Calculated properties

## Sr₂PN (space group Cm)
SOGGA results
remark: doubtful: the cell and its end members may not have kept one structure
formation energy referenced to the C2/m phases of SrN and SrP: 100.0 meV per atom